Computed values

formula  symmetry  system  functional  remark  result
Aurivillius-phase strontium bismuth tantalate  Cmc2_1  Ru_Bi center  DFT (r2SCAN)  the spin is unsure  on-site magnetic moment of Ru in the +4 charge state, integrated over the PAW sphere 0.57 μ_B; on-site magnetic moment of Ru in the +2 charge state, integrated over the PAW sphere 1.91 μ_B; on-site magnetic moment of Ru in the +1 charge state, integrated over the PAW sphere 1.48 μ_B; on-site magnetic moment of Ru in the 0 charge state, integrated over the PAW sphere 0.85 μ_B
BN  F-43m  C on B's site next to a vacancy of B, charge +1, spin 3/2, about Cs symmetry, nucleus: N with 3 B at 1.53 Å, with the most spin  hybrid DFT (HSE06)  -  p-orbital spin population in the atom's PAW sphere 0.489 electrons
Si0.5Ge0.5(100)-(2×1), with one H on each dimer atom  -  etch step (*Ge)(*Si)(*SiH)Ge(OH) + H2O(g) → (*Si)(*SiH)Ge(OH)2 + *GeH (H2O breaking the Ge-Ge back bond), at the Ge that starts bonded to O at 1.81, Si at 2.40, Si at 2.47 and Ge at 2.45 Å, whose 2.45 Å bond breaks, 1.22 nm² cell  RPBE//r2SCAN+rVV10  not checked against measurements; one random arrangement of the alloy  reactant adsorption energy (negative if bound) -0.07 eV; ΔE_rxn from isolated reactants to product 1.01 eV
ZnTe  F-43m  Sn on Zn's site, net spin 0 μB at charge +2 and 1 μB at charge +1  HISS  such values missed their lab check  vertical photoluminescence energy for electron capture at charge +2 1.31 eV; vertical absorption energy for exciting an electron from the defect at charge +1 to the conduction band 2.05 eV; E_em for hole capture at q = +1 (vertical, if radiative) 0.58 eV; vertical valence-band-to-defect transition energy, initial charge +2 1.32 eV
θ-alumina  C2/m  Va_Al-H_i complex, charge -1, spin 1/2, on the Al site with 4 O at a mean 1.77 Å, about Cs symmetry, nucleus: Al with 6 O at 1.85 to 2.04 Å, 1.89 Å from the atom with the most spin, mean of 2 alike  PBEsol on HSE06 geometries  -  aluminum-27 nuclear quadrupole coupling eQV_zz/h 3.37 MHz; Voronoi spin population of the atom -0.004 electrons
splitting of AlH(CH3)2Cl* into AlH(CH3)Cl* and CH3* on the NiAl(100) surface with aluminum as the outermost layer  -  -  harmonic transition-state theory on rev-vdW-DF2  this method missed its lab check on barriers; the path may not begin at the reactant's pose; no saddle, as the path falls straight to the products  log10 of the reverse rate constant in s⁻¹ at 300 °C, per site at unit coverages 7.3
amorphous gallium zinc oxide with an atomic Ga:Zn ratio of 1:5  -  O atom (bonded to 1 Ga and 3 Zn; 2.97 Å from the defect) at an O vacancy (charge 0; the missing O was bonded to 1 Ga and 2 Zn; nearest metals Ga at 1.5 Å, Zn at 1.5 Å, Zn at 1.8 Å, Ga at 3.1 Å and Zn at 3.2 Å)  DFT (r2SCAN)  such values missed their lab check; a learned potential made the glass  ¹⁷O quadrupole coupling C_Q (eQV_zz/h) 2.96 MHz; quadrupolar asymmetry 0.73
β-phase Si3N4 (0001) surface functionalized with OH at 6.0 groups/nm² and NH at 6.0 groups/nm²  -  etch step (*N)2(*NH)SiF + HF(g) + HF(g) → (*N)(*NH)SiF2 + *NH + HF(g) (HF breaking the Si-N back bond (to *N), with a second HF as the proton's relay), simulation box with 1.50 nm² in-plane area  rev-vdW-DF2//r2SCAN+rVV10  r2SCAN+rVV10 missed its lab check on barriers; the surface is metastable, as it has a lower form  forward barrier from the adsorbed state 1.17 eV